{"compound": "ordered Hf0.5Zr0.25Ti0.25Se2", "space_group": "P1", "system": "neutral Se-site vacancy (V_Se) (site 6 of 8), 24-atom supercell, referenced to the pure elements", "method": "vdW-DF-cx", "remark": "doubtful: it includes the strain energy of another functional's geometry", "ΔE_f [eV]": 3.30}
{"compound": "ordered In0.5Ga0.5P0.75Sb0.25", "space_group": "P1", "system": "neutral P-site vacancy (V_P) (next to 3 Ga and 1 In), 32-atom supercell, referenced to the pure elements", "method": "PBEsol", "remark": "doubtful: it includes the strain energy of another functional's geometry", "ΔE_f [eV]": 2.64}